MS-B86bl gives Al1 Cu3 La2 Pd3 [P1] (remark: doubtful: it includes the strain energy of another functional's geometry) an energy of mixing from La2Pd6Al and La2Cu6Al in the P-3m1 structure of -2.295 meV/atom.